{"formula": "anatase HfO2", "case": "+2% [001] uniaxial strain, lateral dimensions fixed", "xc": "HSE06", "calculated electronic band gap [eV]": 6.14, "experiment": "unstrained HfO2 (phase not stated): band gap = 5.68 eV"}
{"formula": "InGa4AsBi4", "sg": "R3m", "xc": "r2SCAN", "ρ [g/cm3]": 6.902, "average distance from each atom to its closest neighbor [Å]": 2.686, "a-axis lattice constant [Å]": 4.453, "unit cell dimension c [Å]": 54.84, "mean distance d_avg of the 4 nearest atoms from the Bi site [Å]": 2.768}
{"formula": "Cu4AuHf", "sg": "F-43m", "case": "under 2 GPa", "xc": "r2SCAN+SOC", "density of electronic states g(E) within roughly 0.2 eV on either side of the Fermi level [states/eV per atom]": 0.500}
{"formula": "SnInPd", "sg": "Cmmm", "xc": "HSE06", "calculated electronic band gap [eV]": 0.00}
{"formula": "GaLa2Ca", "sg": "P4mm", "xc": "PBEsol", "c13 [GPa]": 23.92, "c33 [GPa]": 31.48, "c44 [GPa]": 26.86, "ħω_p (directional average) [eV]": 3.361, "ωp (basal plane) [eV]": 3.662, "intraband plasma energy for polarisation parallel to the c axis [eV]": 2.658}
{"formula": "AlInSc2N4", "sg": "Pm", "xc": "HSE06", "remark": "without LO-TO splitting", "highest phonon wavenumber at q = 0 (without LO–TO splitting) [1/cm]": 685}
{"formula": "ZnLi3", "sg": "P4/mmm", "xc": "HSE12", "remark": "doubtful: it relaxed to a cell whose proportions differ from the given one's by over 8%", "density of electronic states g(E) within roughly 0.2 eV on either side of the Fermi level [states/eV per atom]": 0.346, "Fermi velocity averaged over the Fermi surface [10⁵ m/s]": 8.242}
{"formula": "VGaO4", "sg": "I-4", "xc": "GAM", "remark": "doubtful", "harmonic mean of the directional hole effective masses [m₀]": 4.816}
{"formula": "ScGa3Al4N8", "sg": "P3m1", "xc": "DD-PBE0", "calculated minimum vertical band gap [eV]": 4.624}
{"formula": "Cd2BaC3N6", "sg": "C2/m", "xc": "RS-DDH", "calculated electronic band gap [eV]": 4.35}
{"formula": "Mg2CaAsP", "sg": "P3m1", "case": "superlattice with a 1 + 1 repeat", "xc": "PET-MAD-S 1.6 (machine-learned potential)", "E_f [eV/atom]": -1.14}
{"formula": "LaCsTe2", "sg": "P63/mmc", "xc": "r2SCAN", "E_f [eV/atom]": -1.78}
{"formula": "GdCuO2", "sg": "P63/mmc", "case": "-1% biaxial strain in the (0001) plane", "xc": "HSE06", "volume per atom [Å3/atom]": 15.9}
{"formula": "Ga2InSb2As", "sg": "Imm2", "xc": "PET-OMAD-S (machine-learned potential)", "volume per atom [Å3/atom]": 28.3}
{"formula": "AgCuSr2", "sg": "P4/mmm", "xc": "PBEsol", "E_f [eV/atom]": -0.06}
{"formula": "Mo4WNb", "sg": "Cmm2", "xc": "SevenNet-l3i5 (machine-learned potential)", "volume per atom [Å3/atom]": 16.3}